Computed values

- CdNiS$_2$ in P3m1, no. 156: PBE G$_H$ 15.99 GPa, isotropic Young's modulus in the Voigt–Reuss–Hill (VRH) scheme 44.02 GPa, elastic constant C$_{11}$ 80.98 GPa, elastic constant C$_{12}$ 49.45 GPa, elastic constant C$_{13}$ 40.28 GPa, elastic constant C$_{33}$ 117.9 GPa